Computed values

Calculations on an O atom (neighbours Ga at 1.83 Å (which has 3 O), Zn at 1.97 Å (4 O), Zn at 2.01 Å (4 O), Zn at 2.22 Å (4 O); 3.1 Å from the defect) at an O vacancy (charge +1; the missing O was bonded to 1 Ga and 3 Zn; nearest metals Zn at 1.8 Å, Ga at 1.8 Å, Zn at 2.4 Å, Zn at 2.7 Å and Zn at 3.3 Å) in amorphous In-Ga-Zn-O (In:Ga:Zn = 1:3:6) with HSE06 on r²SCAN geometries (remark: not checked against measurements; a learned potential made the glass; this form is never the stable one in HSE06) yield an A_iso(¹⁷O) of -29.4 MHz, a ¹⁷O hyperfine principal value (smallest in magnitude) of -17.4 MHz, a principal ¹⁷O HFCC (middle in magnitude) of -17.8 MHz and a principal ¹⁷O hyperfine coupling constant of largest magnitude of -53.0 MHz.